First-principles data

| Compound | Symmetry | Case | Method | Result |
|---|---|---|---|---|
| As<sub>7</sub>Sb | Pm, no. 6 | under biaxial strain of +1.5% in the (100) plane | PBE+D3(BJ) | longest Sb bond length in the first coordination shell 2.700 Å; out-of-plane strain ε<sub>⊥</sub> for the (100) orientation -1.334 % |
| Bi2SbGaTe6 | Cm | +0.75% biaxial strain in the (100) plane | rev-vdW-DF2 | longest Sb bond length in the first coordination shell 3.276 Å; out-of-plane strain ε<sub>⊥</sub> for the (100) orientation -0.933 % |
| silver antimonide (Ag<sub>3</sub>Sb) | Pmmn, no. 59 | under biaxial strain of +1% in the (010) plane | DFT-PBE | longest Sb bond length in the first coordination shell 3.161 Å; out-of-plane strain ε<sub>⊥</sub> for the (010) orientation -1.097 % |
| ordered AlP<sub>0.5</sub>As<sub>0.25</sub>Sb<sub>0.25</sub> | Cm, no. 8 | ε_[010] = +3%, uniaxial | DFT-PBE | longest Sb bond length in the first coordination shell 2.661 Å; ⟨ε<sub>⊥</sub>⟩ -0.739 % |
| NbO<sub>4</sub>Sb | Pna2<sub>1</sub>, no. 33 | under biaxial strain of -0.5% in the (001) plane | DFT-r2SCAN | longest Sb bond length in the first coordination shell 2.500 Å |
| Ge<sub>2</sub>S<sub>2</sub>Sb<sub>2</sub>Te<sub>3</sub> | Cm, no. 8 | at 4 GPa | DFT-r2SCAN | longest Sb bond length in the first coordination shell 3.146 Å; change in cell volume -12.63 % |
| zirconium aluminum antimonide (Zr<sub>6</sub>AlSb) | C2/m, no. 12 | under biaxial strain of -2% in the (001) plane | DFT-PBEsol | longest Sb bond length in the first coordination shell 3.231 Å; out-of-plane strain ε<sub>⊥</sub> for the (001) orientation 2.786 % |